DFT-r2SCAN run on Pt₃CuBS₅ in No. 17, (010) slab finished: ionization potential (IP) = 6.33 eV